Simulation summary

Within LDA, trigonal WTaSe4 (P-3m1) (-0.8% strain applied along the [1-100] axis) is found to have a near-Fermi-level density of states (DOS, window half-width ≈ 0.4 eV) of 0.341 states/eV per atom.
Hf2MoRu3Si3 (Amm2) was studied in r2SCAN+rVV10 (remark: doubtful: it includes the strain energy of another functional's geometry), where its ΔHf equals -0.8 eV atom⁻¹.
monoclinic Ge3Si (Cm) was studied in rVV10, where its theoretical bandgap equals 0.2 eV.
Within LDA, rhombohedral Ti2Hf2CN3 (R3m) (biaxial ε∥ = +2%, (0001) plane) is found to have a near-Fermi-level density of states (DOS, window half-width ≈ 0.2 eV) of 0.349 states/eV per atom, a ΔE vs. the undeformed cell of 14.85 meV/atom and a half-trace of the in-plane stress tensor (compression negative) of 10.93 GPa.
A sheet of SnPtSe4 (+2.4% uniaxial strain in its plane, at right angles to a shortest lattice vector) was studied in PBE, where its wavenumber of the lowest-lying optical phonon at the Brillouin zone centre (negative if imaginary) equals 78.28 cm-1.
Within LDA, tetragonal SnNbSr2O6 (P4/mmm) (pressurized to 4 GPa) is found to have a volume of 13 Å³ per atom.
Within PBE+U, orthorhombic Al10Cu2Gd (Cmcm) is found to have a volume of 17 Å³ per atom.
Within LDA, trigonal GeSiN2 (P3m1) is found to have a theoretical direct gap Eg,dir of 1.419 eV.
An ultrathin sheet of TaSe2 (uniaxial ΔL/L0 = -1% along the in-plane direction orthogonal to a shortest lattice vector) was studied in WC, where its work function Φ equals 5.4 eV.
hexagonal Y2O3 (P6/mmm) (P-62m before relaxation) was studied in HSE06@PBE, where its theoretical direct gap Eg,dir equals 3.966 eV. As measured, Y2O3 (Ia-3) has a band gap of 5.6 eV (approximate).
cubic FeCo3 (Pm-3m) was studied in r2SCAN, where its volume equals 11 Å³ per atom.
Within r2SCAN, purple plague (Al2Au) (-0.5% strain applied along the [111] axis) is found to have a theoretical bandgap of 0.0 eV. As measured, unstrained Al2Au (Fm-3m) has a band gap of 0 eV (a metal, no gap).
tetragonal GaIn2Cu3Se6 (P-4m2) (biaxial ε∥ = +0.5%, (001) plane) was studied in SevenNet-0 (machine-learned potential), where its ΔE vs. the undeformed cell equals 0.203 meV/atom and its half-trace of the in-plane stress tensor (compression negative) equals 0.268 GPa.
Within PBEsol, tetragonal NiFeMn2 (P4mm) (+4.5% strain applied along the [100] axis) (remark: doubtful) is found to have a near-Fermi-level density of states (DOS, window half-width ≈ 0.2 eV) of 1.163 states/eV per atom, an average electron speed at the Fermi level of 2.923 10⁵ m/s, a near-EF spin polarization of 15.77 %, a highest spin magnetic moment among all atomic sites of 1.866 μB, a ΔE vs. the undeformed cell of 20.16 meV/atom and a σ_uniaxial (tensile > 0) of 12.84 GPa.
trigonal ReWSe3Te (P3m1) was studied in rev-vdW-DF2, where its ΔHf equals -0.2 eV atom⁻¹.
Within PBE, tetragonal Sn2RbCsCl6 (P4/mmm) (remark: doubtful: it includes the strain energy of another functional's geometry) is found to have a ΔHf of -1.5 eV atom⁻¹.